First-principles data

[r²SCAN] Zn₂Ir₄TaHf in P4/mmm, no. 123: resistivity from phonons at 300 K (in the basal plane) = 21.92 μΩ cm, resistivity from phonons at 300 K (along c) = 3.814 μΩ cm, electron-phonon coupling constant λ = 0.221, electrons' mean free path at 300 K = 17.49 nm
[r²SCAN] W2Mo in P4/mmm: resistivity from phonons at 300 K (in the basal plane) = 5.929 μΩ cm, resistivity from phonons at 300 K (along c) = 5.942 μΩ cm, electron-phonon coupling constant λ = 0.305, electrons' mean free path at 300 K = 15.18 nm